orthorhombic thallium iron oxide (TlFeO3) (space group #62) / r2SCAN+U / spontaneous weak-ferromagnetic magnetisation μ_0M 9.6 mT
LiFeO2 (space group I-42d) / r2SCAN+U / spontaneous weak-ferromagnetic magnetisation μ_0M 0.6 mT
rhombohedral chromic fluoride (space group #167) / r2SCAN+U / spontaneous weak-ferromagnetic magnetisation μ_0M 60.3 mT
SrReO3 (space group Pnma) / DFT-r2SCAN / spontaneous weak-ferromagnetic magnetisation μ_0M 0 mT
orthorhombic lanthanum molybdenum oxide (LaMoO3) (space group #62) / DFT-r2SCAN / spontaneous weak-ferromagnetic magnetisation μ_0M 9.9 mT